Computed values

Zr$_{8}$Bi(001) surface [I4/mmm, tetragonal], 6.3 Å slab by r2SCAN+SOC → electron work function 3.56 eV